When NaAg₂HCl₄ (space group Fmm2) is calculated with r²SCAN shifted to the HSE06 gap, the onset of direct absorption at 1 per μm is 4.99 eV, the calculated onset above band gap is 2.32 eV, the onset of direct absorption at 10 per μm is 5.19 eV, the direct absorption at 589 nm is 0.00 per μm and the efficiency of an ideal solar cell 0.5 μm thick by direct absorption is 0.0 %.
We ran r²SCAN shifted to the HSE06 gap on Rb₃Na₂NpO₆ (space group C2/m) and found that its onset of direct absorption at 1 per μm is 3.42 eV, its calculated onset above band gap is 0.12 eV, its onset of direct absorption at 10 per μm is 4.39 eV, its direct absorption at 589 nm is 0.00 per μm and its efficiency of an ideal solar cell 0.5 μm thick by direct absorption is 0.8 %.
When CsYCdS₃ (space group Cmcm) is calculated with r²SCAN+rVV10 shifted to the HSE06 gap, the onset of direct absorption at 1 per μm is 3.86 eV, the calculated onset above band gap is 0.09 eV, the onset of direct absorption at 10 per μm is 4.25 eV, the direct absorption at 589 nm is 0.00 per μm and the efficiency of an ideal solar cell 0.5 μm thick by direct absorption is 0.1 %.
We ran r²SCAN+U shifted to the HSE06 gap on KMg2MoF8 (space group C2/m) and found that its onset of direct absorption at 1 per μm is 7.71 eV, its calculated onset above band gap is 3.30 eV, its onset of direct absorption at 10 per μm is 8.23 eV, its direct absorption at 589 nm is 0.00 per μm and its efficiency of an ideal solar cell 0.5 μm thick by direct absorption is 0.0 %.
We ran r²SCAN shifted to the HSE06 gap on β-YF3-type SmF₃ (remark: 4f levels left out) and found that its onset of direct absorption at 1 per μm is 10.26 eV, its calculated onset above band gap is 0.07 eV, its onset of direct absorption at 10 per μm is 10.53 eV, its direct absorption at 589 nm is 0.00 per μm and its efficiency of an ideal solar cell 0.5 μm thick by direct absorption is 0.0 %.
When KYbW2O8 (space group C2/c) is calculated with r²SCAN shifted to the HSE06 gap, the onset of direct absorption at 1 per μm is 4.74 eV, the calculated onset above band gap is 0.01 eV, the onset of direct absorption at 10 per μm is 7.95 eV, the direct absorption at 589 nm is 0.00 per μm and the efficiency of an ideal solar cell 0.5 μm thick by direct absorption is 0.0 %.
We ran r²SCAN+U shifted to the HSE06 gap on SrNiP₂O₇ (space group P2₁/c) and found that its onset of direct absorption at 1 per μm is 5.47 eV, its calculated onset above band gap is 0.38 eV, its onset of direct absorption at 10 per μm is 5.92 eV, its direct absorption at 589 nm is 0.00 per μm and its efficiency of an ideal solar cell 0.5 μm thick by direct absorption is 0.0 %.
We ran r²SCAN+rVV10 shifted to the HSE06 gap on RbLiHg₂Cl₆ (space group R-3) and found that its onset of direct absorption at 1 per μm is 4.32 eV, its calculated onset above band gap is 0.44 eV, its onset of direct absorption at 10 per μm is 4.78 eV, its direct absorption at 589 nm is 0.00 per μm and its efficiency of an ideal solar cell 0.5 μm thick by direct absorption is 0.0 %.
We ran r²SCAN+U shifted to the HSE06 gap on CsTl2V3F12 (space group R-3m) and found that its onset of direct absorption at 1 per μm is 3.49 eV, its calculated onset above band gap is 0.31 eV, its onset of direct absorption at 10 per μm is 7.06 eV, its direct absorption at 589 nm is 0.00 per μm and its efficiency of an ideal solar cell 0.5 μm thick by direct absorption is 1.0 %.
When AgBOF2 (space group P21/c) is calculated with r²SCAN shifted to the HSE06 gap, the onset of direct absorption at 1 per μm is 5.00 eV, the calculated onset above band gap is 0.78 eV, the onset of direct absorption at 10 per μm is 7.06 eV, the direct absorption at 589 nm is 0.00 per μm and the efficiency of an ideal solar cell 0.5 μm thick by direct absorption is 0.0 %.
When BaAl₂Cl₈ (space group P2/c) is calculated with r²SCAN+rVV10 shifted to the HSE06 gap, the onset of direct absorption at 1 per μm is 7.26 eV, the calculated onset above band gap is 0.32 eV, the onset of direct absorption at 10 per μm is 7.54 eV, the direct absorption at 589 nm is 0.00 per μm and the efficiency of an ideal solar cell 0.5 μm thick by direct absorption is 0.0 %.
When C₂₄H₂₄N₂O₂ (space group P-1) is calculated with r²SCAN+rVV10 shifted to the HSE06 gap, the onset of direct absorption at 1 per μm is 4.36 eV, the calculated onset above band gap is 0.08 eV, the onset of direct absorption at 10 per μm is 4.41 eV, the direct absorption at 589 nm is 0.00 per μm and the efficiency of an ideal solar cell 0.5 μm thick by direct absorption is 0.0 %.
We ran r²SCAN+U shifted to the HSE06 gap on β-FePO₄ and found that its onset of direct absorption at 1 per μm is 4.18 eV, its calculated onset above band gap is 0.03 eV, its onset of direct absorption at 10 per μm is 4.32 eV, its direct absorption at 589 nm is 0.00 per μm and its efficiency of an ideal solar cell 0.5 μm thick by direct absorption is 0.0 %.
We ran r²SCAN+rVV10 shifted to the HSE06 gap on C16H10HgN4S4 (space group C2) and found that its onset of direct absorption at 1 per μm is 3.83 eV, its calculated onset above band gap is 0.39 eV, its onset of direct absorption at 10 per μm is 3.96 eV, its direct absorption at 589 nm is 0.00 per μm and its efficiency of an ideal solar cell 0.5 μm thick by direct absorption is 0.6 %.
We ran r²SCAN+U shifted to the HSE06 gap on Ca₂Fe(BO₃)₂ (space group C2/m) and found that its onset of direct absorption at 1 per μm is 4.83 eV, its calculated onset above band gap is 1.04 eV, its onset of direct absorption at 10 per μm is 6.03 eV, its direct absorption at 589 nm is 0.00 per μm and its efficiency of an ideal solar cell 0.5 μm thick by direct absorption is 0.0 %.
We ran r²SCAN shifted to the HSE06 gap on Rb₂BaPa₂O₇ (space group I4/mmm) and found that its onset of direct absorption at 1 per μm is 5.44 eV, its calculated onset above band gap is 0.45 eV, its onset of direct absorption at 10 per μm is 5.98 eV, its direct absorption at 589 nm is 0.00 per μm and its efficiency of an ideal solar cell 0.5 μm thick by direct absorption is 0.0 %.
We ran r²SCAN shifted to the HSE06 gap on Rb₂PrHoO₄ (space group P2/m) (remark: 4f levels left out) and found that its onset of direct absorption at 1 per μm is 4.90 eV, its calculated onset above band gap is 0.20 eV, its onset of direct absorption at 10 per μm is 5.39 eV, its direct absorption at 589 nm is 0.00 per μm and its efficiency of an ideal solar cell 0.5 μm thick by direct absorption is 0.0 %.
We ran r²SCAN shifted to the HSE06 gap on RbCaPbF₇ (space group Cmcm) and found that its onset of direct absorption at 1 per μm is 5.38 eV, its calculated onset above band gap is 0.23 eV, its onset of direct absorption at 10 per μm is 5.78 eV, its direct absorption at 589 nm is 0.00 per μm and its efficiency of an ideal solar cell 0.5 μm thick by direct absorption is 0.0 %.
We ran r²SCAN+rVV10 shifted to the HSE06 gap on Pb2(AsF6)(HF2)F2 (space group P-1) and found that its onset of direct absorption at 1 per μm is 6.32 eV, its calculated onset above band gap is 0.20 eV, its onset of direct absorption at 10 per μm is 6.42 eV, its direct absorption at 589 nm is 0.00 per μm and its efficiency of an ideal solar cell 0.5 μm thick by direct absorption is 0.0 %.
When SrNiF₆ (space group R-3) is calculated with r²SCAN+U shifted to the HSE06 gap, the onset of direct absorption at 1 per μm is 4.59 eV, the calculated onset above band gap is 0.12 eV, the onset of direct absorption at 10 per μm is 4.78 eV, the direct absorption at 589 nm is 0.00 per μm and the efficiency of an ideal solar cell 0.5 μm thick by direct absorption is 0.0 %.
When Tl3HgCd2F9 (space group P-3m1) is calculated with r²SCAN shifted to the HSE06 gap, the onset of direct absorption at 1 per μm is 5.58 eV, the calculated onset above band gap is 0.86 eV, the onset of direct absorption at 10 per μm is 5.74 eV, the direct absorption at 589 nm is 0.00 per μm and the efficiency of an ideal solar cell 0.5 μm thick by direct absorption is 0.0 %.
When NaTl2TiCl6 (space group P-1) is calculated with r²SCAN+U+rVV10 shifted to the HSE06 gap, the onset of direct absorption at 1 per μm is 4.24 eV, the calculated onset above band gap is 1.61 eV, the onset of direct absorption at 10 per μm is 4.77 eV, the direct absorption at 589 nm is 0.00 per μm and the efficiency of an ideal solar cell 0.5 μm thick by direct absorption is 0.8 %.
We ran r²SCAN+rVV10 shifted to the HSE06 gap on C₁₃H₁₄ClN₅ (space group P-1) and found that its onset of direct absorption at 1 per μm is 3.89 eV, its calculated onset above band gap is 0.62 eV, its onset of direct absorption at 10 per μm is 3.96 eV, its direct absorption at 589 nm is 0.00 per μm and its efficiency of an ideal solar cell 0.5 μm thick by direct absorption is 1.1 %.
When SrLa₃MgAlO₈ (space group Amm2) is calculated with r²SCAN shifted to the HSE06 gap, the onset of direct absorption at 1 per μm is 5.16 eV, the calculated onset above band gap is 0.99 eV, the onset of direct absorption at 10 per μm is 6.09 eV, the direct absorption at 589 nm is 0.00 per μm and the efficiency of an ideal solar cell 0.5 μm thick by direct absorption is 0.0 %.